Calculated properties

Calculations on Zn2TeS [P-4m2] (at 300 K) with DFT-r2SCAN yield a frequency at which the normalised accumulated lattice thermal conductivity reaches 50% of 43 cm⁻¹ and a frequency at which the normalised accumulated lattice thermal conductivity reaches 90% of 67 cm⁻¹.

Calculations on TiSrO3 [P21/m] (at 600 K) with DFT-r2SCAN yield a frequency at which the normalised accumulated lattice thermal conductivity reaches 50% of 62 cm⁻¹ and a frequency at which the normalised accumulated lattice thermal conductivity reaches 90% of 506 cm⁻¹.

With DFT-r2SCAN, we obtain for V4MgS8 [F-43m] (at 300 K) a frequency at which the normalised accumulated lattice thermal conductivity reaches 50% of 57 cm⁻¹ and a frequency at which the normalised accumulated lattice thermal conductivity reaches 90% of 101 cm⁻¹.

Calculations on MnY6Si2S14 [P3] (at 300 K) with DFT-r2SCAN yield a frequency at which the normalised accumulated lattice thermal conductivity reaches 50% of 44 cm⁻¹ and a frequency at which the normalised accumulated lattice thermal conductivity reaches 90% of 92 cm⁻¹.

Calculations on InZnPS [R3m] (at 600 K) with DFT-r2SCAN yield a frequency at which the normalised accumulated lattice thermal conductivity reaches 50% of 41 cm⁻¹ and a frequency at which the normalised accumulated lattice thermal conductivity reaches 90% of 89 cm⁻¹.

With DFT-r2SCAN, we obtain for ZrMgN2 [Pnma] (at 600 K) a frequency at which the normalised accumulated lattice thermal conductivity reaches 50% of 79 cm⁻¹ and a frequency at which the normalised accumulated lattice thermal conductivity reaches 90% of 181 cm⁻¹.

Calculations on Ag2CaO4 [I41/a] (at 300 K) with DFT-r2SCAN yield a frequency at which the normalised accumulated lattice thermal conductivity reaches 50% of 64 cm⁻¹ and a frequency at which the normalised accumulated lattice thermal conductivity reaches 90% of 147 cm⁻¹.

Calculations on ZrCrO4 [P2/c] (at 600 K) with r2SCAN+U yield a frequency at which the normalised accumulated lattice thermal conductivity reaches 50% of 100 cm⁻¹ and a frequency at which the normalised accumulated lattice thermal conductivity reaches 90% of 371 cm⁻¹.